| Formula | Case | Theory | Remark | Net Cu growth per cycle (200 °C) [atoms/nm²] |
|---|---|---|---|---|
| Cu grown by thermal ALD on Cu(111) from Cu(hfac)(COD)/SiH4 | doses: 10 Pa for 2 s then 100 Pa for 10 s, with 5 s purges, cod: 1,5-cyclooctadiene, hfac: hexafluoroacetylacetonate | a mean-field microkinetic model on optB88-vdW//rev-vdW-DF2 (worse than guessing on published processes) | this model missed its lab check; the precursor already loosens a ligand as it lands; the model has no sink for the precursor's carbon, so any that stays limits growth; no growth of Cu, with solid C favoured; that may be false, as this functional puts deposition too far uphill; not yet steady | 0.10 |